{"compound": "Pt₅S₄", "space_group": "P2₁/c, #14", "method": "r²SCAN", "electronic density of states near the Fermi level (within about 0.4 eV) [states/eV per atom]": 0.290}
{"compound": "SrPdNiGa5", "space_group": "Imm2", "system": "(010) surface, 17.8 Å film", "method": "PET-OMat-S (machine-learned potential)", "surface energy per unit area [J m-2]": 0.83}
{"compound": "Ge₂LaPt", "space_group": "P2₁/m, #11", "system": "tin dopant on a germanium site (3-fold site), 1/16 substitution", "method": "PBEsol", "substitution energy E_sub [eV]": 0.33}
{"compound": "Mn₂O₆Ti", "space_group": "P3̄1m, #162", "system": "(101̄0) face, 16.5-Å-thick slab", "method": "r²SCAN", "remark": "not the ground state", "mean nearest-neighbor separation [Å]": 1.844, "separation of the film's two opposite outermost atomic planes [Å]": 15.34, "shortest interatomic distance [Å]": 1.752}
{"compound": "CdHg₂S₃", "space_group": "Cc, #9", "method": "r²SCAN", "heat of formation [eV per atom]": -0.42}
{"compound": "Ba3Ti3PO8", "space_group": "P1", "system": "far pair", "method": "CHGNet 0.3.0 (machine-learned potential)", "energy of the pair relative to the two isolated defects [eV]": -1.443}
{"compound": "PdNiGa", "space_group": "P4/nmm", "system": "Zn substituting for Pd, 1 in 8", "method": "HSE06", "electronic density of states near the Fermi level (within about 0.4 eV) [states/eV per atom]": 0.306}
{"compound": "Mo₃S₆Se₂Ta", "space_group": "P6̄m2, #187", "method": "r²SCAN+D3(BJ)", "electronic density of states near the Fermi level (within about 0.4 eV) [states/eV per atom]": 0.186}
{"compound": "Ni₇Pd₃", "space_group": "C2/m, #12", "system": "(110) face, 10.4-Å-thick slab", "method": "HSE06", "electronic density of states near the Fermi level (within about 0.2 eV) [states/eV per atom]": 0.275, "spin polarisation of the electronic states near the Fermi level [%]": -21.34, "largest single-site spin moment (m_max) [μ_B]": 1.248}
{"compound": "CdF₇TlZr", "space_group": "Cmcm, #63", "system": "indium dopant on a cadmium site, 1/4 substitution", "method": "LDA", "remark": "doubtful: it includes the strain energy of another functional's geometry", "substitution energy E_sub [eV]": 0.78}
{"compound": "Ba₂Li₃N₄Nb", "space_group": "C2/c, #15", "system": "neutral barium vacancy, 60-site supercell, all Δμ = 0 relative to the elemental phases", "method": "SevenNet-l3i5+D3(BJ) (machine-learned potential)", "E_f [eV]": 3.13}
{"compound": "CuGaHfPd", "space_group": "F4̄3m, #216", "method": "PET-OMAD-S (machine-learned potential)", "bulk modulus K [GPa]": 146}
{"compound": "Cd₄SSe₃", "space_group": "C2/m, #12", "system": "(010) face, 3.9-Å-thick slab", "method": "HSE12s", "theoretical lowest direct bandgap [eV]": 1.800}
{"compound": "HfNiSi₃W", "space_group": "Pm, #6", "method": "PBEsol", "volume per atom [A^3/atom]": 14.5}
{"compound": "Ga₂In₄Se₅Te", "space_group": "P3m1, #156", "system": "zinc dopant on a gallium site (next to 1 In and 3 Se), 1/6 substitution", "method": "rev-vdW-DF2", "remark": "doubtful", "M_tot per cell [μ_B]": 0.228, "largest single-site spin moment (m_max) [μ_B]": 0.022}
{"compound": "Ag₂SiSnTe₄", "space_group": "Fmm2, #42", "system": "neutral tellurium vacancy (site 1 of 2), 32-site supercell, all Δμ = 0 relative to the elemental phases", "method": "HSE06", "remark": "doubtful: it includes the strain energy of another functional's geometry", "E_f [eV]": 1.24}
{"compound": "BaOs4Sb12", "space_group": "Im-3", "system": "neutral Os vacancy, 34-atom cell, from the pure elements", "method": "PBEsol", "E_f [eV]": 0.91}
{"compound": "Sb₃SnTe₄Y₈", "space_group": "R3̄m, #166", "system": "neutral yttrium vacancy (next to 3 Sb and 3 Te), 32-atom supercell", "method": "HSE06", "electronic density of states near the Fermi level (within about 0.4 eV) [states/eV per atom]": 0.213}
{"compound": "MgHg2ZnS4", "space_group": "P3m1", "system": "Cd substituting for Hg (site 2 of 2), 12.5% Cd", "method": "DD-r²SCANH", "theoretical maximum bandgap in the neighbourhood of the Fermi energy [eV]": 1.814, "theoretical electronic gap between occupied and empty levels [eV]": 1.814}
{"compound": "C₇Ta₅V₂", "space_group": "R3̄m, #166", "system": "phosphorus dopant on a carbon site (site 4 of 4), 4.76% P-doped", "method": "HSE06", "electronic density of states near the Fermi level (within about 0.4 eV) [states/eV per atom]": 0.284}
{"compound": "Hf2Ir2Co2InAl", "space_group": "P-4m2", "system": "Rh substituting for Co, 1 in 8", "method": "PET-OMat-S (machine-learned potential)", "substitution energy E_sub [eV]": -0.91}
{"compound": "SrCaPd4Sn2", "space_group": "P-6m2", "system": "Ba substituting for Ca, 1 in 4", "method": "r²SCAN", "a-axis lattice constant [Å]": 4.599, "c [Å]": 10.20, "average bond length at the dopant site (14 nearest neighbors) [Å]": 3.460, "volume change per atom [%]": 4.591}
{"compound": "BaMnS2O8", "space_group": "R-3", "system": "neutral Cu interstitial, 36-atom cell", "method": "AK13", "remark": "doubtful", "theoretical maximum bandgap in the neighbourhood of the Fermi energy [eV]": 1.741}
{"compound": "B2 IrYb", "method": "r²SCAN", "remark": "doubtful", "electronic density of states near the Fermi level (within about 0.2 eV) [states/eV per atom]": 3.779, "mean magnitude of the group velocity on the Fermi surface [10⁵ m/s]": 1.456}